La2Zn3P4 [P63/mmc] was studied in r2SCAN+rVV10, where its mean atomic volume equals 22.4 A^3/atom.
CoHfSnO6 [P-1] was studied in r2SCAN+U+rVV10, where its maximum on-site magnetic moment equals 1.04 Bohr magnetons, its net magnetization equals 0.00 T and its energy change from FM to the most stable non-FM ordering equals -13 meV per magnetic atom.